Crystal  Symmetry  System  Functional  Remark  Result
Pt vacancy on Si-terminated I4/mmm Pt<sub>2</sub>Si(110)  -  unreconstructed, termination with the lowest surface energy  r2SCAN + transition-state theory with r2SCAN vibrations  this method missed its lab check on pure metals' adatoms  log₁₀(D<sub>∥</sub> / cm² s⁻¹) of the defect at 300 °C, parallel to [-110] -10.5; log10(δD_s / cm³ s⁻¹) at 100 °C along [-110], stoichiometric crystal -29.1; log10(δD_s / cm³ s⁻¹) at 300 °C along [-110], stoichiometric crystal -22.5; log10(δD_s / cm³ s⁻¹) at 400 °C along [-110], stoichiometric crystal -20.7
WSi<sub>2</sub>  I4/mmm, No. 139  native Si interstitial (Si<sub>i</sub>)  PBEsol + transition-state theory with r2SCAN vibrations  the same calculation in r2SCAN missed its lab check on diffusion in compounds  lg D of the defect itself, ⊥ c, 300 °C, D in cm² s⁻¹ -5.9